| Formula | Space group | Functional | avg. distance from Ru to its 8 NNs [Å] |
|---|---|---|---|
| Fe3Ru5Co2Ni4 | Amm2 | r2SCAN meta-GGA | 2.572 |
| triclinic Ti<sub>4</sub>Ru<sub>2</sub>Ir | P-1 | r2SCAN meta-GGA | 2.666 |